First-principles data

bare Rh(111), surface Rh atom (bonded to 9 Rh, and to C of the adsorbate; 0.1 Å above the adsorbate-free surface's top heavy atom; one of 2 alike) beside reacted thiophene (rearranged), coverage 1.01 per nm² / RPBE ΔSCF on r²SCAN+rVV10 geometries (remark: its lab check passed, but had no case like this; other products may be lower) / EB(Rh 3d5/2) (EF = 0, calibrated to one experimental line) 307.04 eV / rhodium 3d5/2 core-electron binding energy shift (ΔCEBE) from the same level in the substrate -0.18 eV